Simulation summary

Mn3Fe5O12 (R-3), gap: own, wavelength: 589, thickness: 500 by r²SCAN+U with independent particles and r²SCAN+U's gap, where absorption reaches 1 per μm (remark: by direct transitions alone, 0.06 eV above the indirect gap) => threshold energy hν for an absorption coefficient of 1 per micron 1.72 eV